## ordered InP0.5Sb0.5 (space group P3m1, No. 156), +1.5% uniaxial strain along [0001], other dimensions held
LDA results
lowest zone-center optical phonon frequency (negative if imaginary): 37.67 1/cm

## Li2HSCl (space group Imma, No. 74)
PBEsol results
theoretical band gap: 3.71 eV